Simulation summary

YAgAs (P-6m2), on the lattice of YPdAs
functional: TM
density of states within about 0.2 eV of the Fermi level: 0.521 states/eV per atom
mean Fermi velocity: 4.659 10⁵ m/s